First-principles data

layered hexagonal (held flat) AlN with Sc on 27.1% of the cation sites, clamped to the wurtzite phase's (0001) plane at +1% biaxial strain, one quasi-random Al35Sc13N48 cell
functional: r2SCAN+rVV10
effective CN of Al: 3.8
average bond length of Al: 1.879 angstrom
effective CN of Sc: 4.5
average bond length of Sc: 2.050 angstrom
effective CN of N: 3.8
average bond length of N: 1.915 angstrom

molybdenite (MoS2) in P6_3/mmc, Si in an interstitial position, at the chemical-potential limit giving the lowest formation energy, Δμ(Si) = -0.26 eV (elemental reference)
functional: r2SCAN+rVV10 with HSE06 band edges
remark: a lower state may be missing; not checked against measurements
E_form at the VBM (q = +2): 1.87 eV
E_form at the VBM (q = +1): 2.70 eV
E_form at the VBM (q = -2): 6.24 eV
energy of defect formation with the Fermi level at the gap centre: 3.35 eV

diamond (C), Rh at a substitutional site, most stable geometry for each charge state
functional: DFT-r2SCAN
remark: the spin is unsure
(0/−1) level relative to the valence band maximum: 3.76 eV
pressure coefficient of the energy separation from the VBM up to the (0/-1) level: 4 meV/GPa
d[EC − ε(0/-1)]/dP: 1 meV/GPa

NH3 on the bare p(2×2)-reconstructed Ge(100) surface with buckled dimers, molecularly adsorbed at 0.78 per nm²
functional: r2SCAN+rVV10
adsorption-induced deformation energy of the surface: 0.11 eV
adsorbate contribution to the deformation energy: 0.01 eV
interaction energy between the distorted adsorbate and distorted surface: -1.35 eV
non-local van der Waals contribution to the adsorption energy: -0.12 eV
ZPE change on adsorption: 0.12 eV
largest harmonic wavenumber of the adsorbed species: 3545 1/cm

otherwise H-covered AlN(0001), reaction Ga(CH3)3(g) + NH2* → NH(Ga(CH3)2)* + CH4(g) (exchange with a surface group; the two bonds swap partners) at a surface Al atom, H on three top atoms in four, a neighbouring Al bears H, 1.00 nm² cell
functional: transition-state theory on RPBE//r2SCAN+rVV10
remark: not checked against measurements; a lower path may exist; the surface rearranged as it relaxed
log rate (base 10, s⁻¹ per free site) with the gas at 1 Torr as the initial state, at 1100 °C: -5.8
log rate (base 10, s⁻¹ per free site) with the gas at 1 Torr as the initial state, at 1350 °C: -4.7
log rate (base 10, s⁻¹ per free site) with the gas at 1 Torr as the initial state, at 1600 °C: -4.0

BaTiO3 crystallized in a perovskite lattice, unstressed R3m structure, pseudo-cubic axes ordered a ≤ b ≤ c
functional: DFT-PBEsol
remark: the same calculation in PBEsol on the r2SCAN+rVV10 structure missed its lab check
ε∞ along a: 6.00
ε^∞_bb: 6.00
optical-frequency dielectric constant for E ∥ c: 6.01

adsorbed NH3 on β-Si3N4(0001) with surface densities of 6.0 nm⁻² NH2 and 6.0 nm⁻² NH, molecularly adsorbed at 0.67 per nm²
functional: rev-vdW-DF2//r2SCAN+rVV10
remark: not checked against measurements
Ead (negative values indicate attraction to the surface): -0.24 eV

H3O⁺-assisted cleavage of the Si–N bond of SiF3-NHSiH3 (a Si3N4 model cluster) by H3PO4 in water, 3 extra explicit H2O, [preassociated etchant] = 1 M, associative mechanism
functional: LC-ωPBE-D3(BJ)/SMD//B3LYP-D4
remark: this method missed its lab check; in ωB97M-V/SMD it lies below a neighboring minimum, so is no barrier from that side
first transition-state free energy referenced to the reactants at infinite separation (silicon–oxygen bond formation, 25 °C): 26.9 kJ mol⁻¹

CH3Br* dissociation to CH3* + Br* over ε-TaN(10-11) with N termination
functional: rev-vdW-DF2
remark: this method missed its lab check
activation energy (Ea) relative to the adsorbed reactant state: 0.25 eV
transition-state energy referenced to the vapor-phase reactant: -1.02 eV

bare Cu(100), ordered monolayer of the phosphonic acid C12H27O3P (R-PO(OH)2 → RPO3H* + ½ H2, R = dodecyl), 5.26 molecules per nm², 2 per cell
functional: optB88-vdW on rev-vdW-DF2 geometries
remark: not checked against measurements; noisy by about 0.05 eV
work function Φ of the uncoated substrate: 4.83 eV

Rh/TaC(100) (single adatom, bare surface)
functional: RPBE
remark: the same calculation in r2SCAN+rVV10 missed its lab check on metal adatoms
atomic adsorption energy with respect to the isolated atom (negative means binding): -4.245 eV

aqueous-phase Ge–H bond breaking by the HF2⁻ ion in GeH(GeH3)(OH)-H (a molecular model of germanium), 1 M etchant, +3 explicit H2O, direct reaction, no adduct formed
functional: ωB97M-V/SMD//B3LYP-D4
remark: this method missed its lab check
G_rel of the reactant complex (RC) at 25 °C, with the infinitely separated reactants set to zero: 19.5 kJ mol⁻¹
free energy barrier measured from the isolated reactants at 25 °C for forming Ge–F and breaking Ge–H with H transfer: 117.5 kJ mol⁻¹
Gibbs free energy of the product complex relative to the separated reactants at 25 °C: -10.5 kJ mol⁻¹

cod adsorbed on Rh(211), cod: 1,5-cyclooctadiene
functional: r2SCAN+rVV10//rev-vdW-DF2
remark: the same calculation in rev-vdW-DF2 missed its lab check on binding energies; the slab's lower magnetic state isn't used
Gibbs free energy change on adsorption (harmonic) at 200 °C and 10 Pa: -1.79 eV
Gibbs free energy change on adsorption (harmonic) at 300 °C and 10 Pa: -1.51 eV
Gibbs free energy change on adsorption (harmonic) at 400 °C and 10 Pa: -1.22 eV

Zr in P6_3/mmc, He interstitial at the (0001) I2 stacking fault
functional: RPBE on r2SCAN geometries
remark: not checked against measurements
segregation energy for the most stable site in the planar fault, with negative values meaning binding: -0.258 eV

clean Si(001)-2×1, band of the rock of SiH2 bonded to two Si (mixed with the wag of H bonded to two Si; motion of the slab's own bonds; one mode per cell) at the reacting site after the step Si2H6(g) → Si2H5* + H* (at the two atoms of one dimer (bare Si and bare Si)), 2.4 nm² cell
functional: DFT-PBEsol
remark: not checked against measurements; the product may have lower forms; rough, from few k-points
absolute IR intensity A per cell (E ∥ surface, both directions summed): 43 km/mol

ZrN in Fm-3m, vacancy-assisted Ti migration, occupying the Zr lattice site, associated with a missing Zr atom
functional: DFT-r2SCAN
QTAIM (Bader) net atomic charge of Ti at the saddle point: 1.57 e
magnetic moment of Ti at the transition state: 0.0 μ_B
relaxation volume at the saddle point: 0.6 Å^3
nearest titanium-nitrogen distance at the transition state: 2.06 angstrom
nearest titanium-zirconium distance at the transition state: 2.67 angstrom